DFT (PBE) gives the (100) surface plane of MoGeSi (No. 107) (slab thickness = 6.6 Å) a density of states within about 0.2 eV of the Fermi level of 0.773 states/eV per atom.
DFT (PBEsol) predicts that the (010) surface plane of Mg3NiC4 (No. 71) (slab thickness = 10.8 Å) has a density of states within about 0.2 eV of the Fermi level of 0.311 states/eV per atom.
DFT (PBEsol) gives the (100) surface plane of BaAl4 (No. 139) (slab thickness = 13.7 Å) (remark: doubtful) a density of states within about 0.2 eV of the Fermi level of 0.393 states/eV per atom.
DFT (PBEsol) gives a (100) film of TiSi (thickness: approx. 7 Å) a density of states within about 0.2 eV of the Fermi level of 0.732 states/eV per atom.
rev-vdW-DF2 predicts that the (100) surface plane of PtPdSi2 (No. 31) (slab thickness = 7.1 Å) has a density of states within about 0.2 eV of the Fermi level of 0.395 states/eV per atom.
DFT (PBE) gives the (10-10) surface plane of RuCo (No. 164) (slab thickness = 9.2 Å) a density of states within about 0.2 eV of the Fermi level of 1.209 states/eV per atom, a spin polarisation near the Fermi level of -12.78 % and a largest spin moment on one atom of 1.778 μB.
DFT (PBEsol) gives the (010) surface plane of WMo (No. 65) (slab thickness = 4.5 Å) a density of states within about 0.2 eV of the Fermi level of 1.007 states/eV per atom.
PBE+D3(BJ) predicts that a sheet of NbMoWS6 (No. 1) (2 monolayers) has a density of states within about 0.2 eV of the Fermi level of 0.411 states/eV per atom.